Simulation summary

Formula & Symmetry & Case & Theory & Remark & Result \\
\hline
amorphous InGaZnO_x (In/Ga/Zn molar ratio 1/4/1) & - & Ga atom (bonded to 4 O; 3.92 Å from the defect) at interstitial H (charge -1; as a hydroxyl; nearest metals Ga at 2.4 Å, In at 2.7 Å, Ga at 3.0 Å, Ga at 3.3 Å and Ga at 3.4 Å) & r²SCAN & such values missed their lab check; a learned potential made the glass; metals trap two of the electrons, and in HSE06 such forms are almost never as stable as charge +1; includes a lasting rearrangement of the glass & nuclear quadrupole coupling constant C_Q of ⁷¹Ga 14.9 MHz; asymmetry η$_{Q}$ of the quadrupole coupling tensor 0.84 \\
silanol-terminated α-quartz SiO$_{2}$(0001) slab (geminal SiOH: 9.7 nm⁻²) & - & N atom (in C6H20AlN3; bonded to H, 2 C and Al; donating an H bond to O; N-C 1.48 Å, N-Al 1.99 Å) of reacted Al(NMe2)3 (turned into C6H20AlN3 (with H2 from the slab, on O)), surface coverage 0.70 nm⁻² & r2SCAN on r2SCAN+rVV10 geometries & other products may be lower & atoms-in-molecules (AIM) charge on N in the ground state -1.36 e; Bader charge of N with the core hole (hole charge included) -1.28 e; change in adsorbate Bader electron population from the ground state to the core-hole state (overestimates electron transfer) 0.12 \\
Pt(111)/Pca2_1-Hf$_{0.5}$Zr$_{0.5}$O$_{2}$(111)/Pt(111) junction in short circuit & - & 6 cation planes thick, ordered alloy, fcc Pt strained to fit the film, abrupt single-domain model, polarization counted from cubic fluorite, with 1/2 H added for each outermost cation at its top interface, polarized away from the top interface & TASK on r2SCAN+rVV10 geometries & the same calculation in HSE06 missed its lab check & φ$_{Bn}$ at the interface where P points from the electrode into the film 2.50 eV; electron Schottky barrier height with polarization pointing toward the interface 2.77 eV; hole Schottky barrier height with polarization pointing away from the interface 2.81 eV; Schottky barrier for holes Φ$_{Bp}$ (P toward the contact) 2.54 eV \\
O-site F in amorphous In-Ga mixed oxide ([In]:[Ga] = 1:2) & - & at an O site originally bonded to Ga at 1.79 Å, Ga at 1.83 Å & DD-PBE0 & a learned potential made the glass; not checked against measurements; one site in one model; a lower form exists & Fermi level, counted upwards from the conduction band minimum, at which the ion takes two electrons and parts into a neutral O vacancy and a distant ion (charge +1) -0.58 eV \\
zinc-blende boron nitride & - & pair made of a silicon-for-boron substitution and a silicon-for-boron substitution, charge +1, spin 1/2, about C2v symmetry, nucleus: N with 3 B at 1.57 Å and 1 Si at 1.73 Å, 1.73 Å from the atom with the most spin, mean of 2 alike & DD-PBE0 on HSE06 geometries & - & isotropic part of the nitrogen-14 hyperfine tensor 12.2 MHz; axial part b of the ¹⁴N hyperfine interaction (A∥ = a$_{iso}$ + 2b) 0.38 MHz; quadrupolar coupling constant C$_{Q}$ for nitrogen-14 -0.74 MHz; spin density integrated over the atom's Voronoi cell 0.007 electrons \\
rutile titania & - & manganese-for-titanium substitution, charge -1, spin 2, about D2h symmetry, nucleus: O with 2 Ti at 1.86 to 1.87 Å and 1 Mn at 2.09 Å, 2.09 Å from the atom with the most spin, mean of 2 alike & HSE06 & - & integrated p spin density inside the atomic PAW sphere 0.013 electrons \\
a-In-Zn-O (cation ratio In:Zn = 1:5) & - & O atom (bonded to 4 Zn; 3.59 Å from the defect) at an O vacancy holding one H (charge +1; as H on metal; the missing O was bonded to 1 In and 3 Zn; nearest metals Zn at 2.0 Å, Zn at 2.2 Å, In at 2.6 Å, Zn at 2.7 Å and Zn at 3.2 Å) & HSE06 on r2SCAN geometries & such values missed their lab check; a learned potential made the glass; the sign means little, as η is near 1 & ¹⁷O NMR quadrupolar coupling parameter C_Q -1.43 MHz \\
a-In-Ga-O (cation ratio In:Ga = 1:1) & - & O atom (bonded to 1 In and 2 Ga; 3.18 Å from the defect) at an O vacancy with one H 3.3 Å away (charge -1; as H on metal; the missing O was bonded to 1 In and 2 Ga; the metals nearest to the vacant site are In at 1.5 Å, Ga at 1.7 Å, Ga at 2.7 Å, Ga at 3.5 Å and In at 3.7 Å) & HSE06 on r2SCAN geometries & such values missed their lab check; a learned potential made the glass; metals trap two of the electrons, and in HSE06 such forms are almost never as stable as charge +1 & ¹⁷O NMR quadrupolar coupling parameter C_Q 4.52 MHz \\
MoP (molybdenum phosphide) & P$\bar{6}$m2 & oxygen diffusing interstitially, along the fastest diffusion direction, nearly isotropic & r2SCAN + harmonic transition-state theory & not checked against measurements & log10 diffusivity (m²/s, T = 100 °C) -37.3; log10 diffusivity (m²/s, T = 400 °C) -23.1; log10 diffusivity (m²/s, T = 800 °C) -16.6; activation energy for diffusion from the Arrhenius slope at 400 °C 2.36 eV; common logarithm of the diffusion frequency factor D₀ in m²/s at 400 °C -5.5 \\
Si(100)-(2×1) passivated with one Br per dimer atom, in which 6.8 Br/nm² have been swapped for F & - & removal of one surface atom as SiF4(g), A = 1.18 nm² per surface cell & rev-vdW-DF2//r2SCAN+rVV10 & not checked against measurements; an upper bound & E$_{removal}$ (easiest site found, any ligands from the surface) 3.76 eV \\
gas-phase dissociation InMe2(tBu) → InMe2 + tBu & - & - & CCSD(T)//ωB97X-D3(BJ) & not checked against measurements & bond strength (BDE, 0 K) 2.30 eV \\
GaAs(110) with adsorbed OH (one per top Ga) and H (one per top As) & - & reaction O-H* + Hf(NMe2)4 → O-Hf(NMe2)3* + HNMe2 (first ligand exchange), lateral cell area of 1.35 nm² & rev-vdW-DF2//r2SCAN+rVV10 & not checked against measurements; a more strongly bound state lies off this path & adsorption energy before reaction (negative if bound) -1.06 eV \\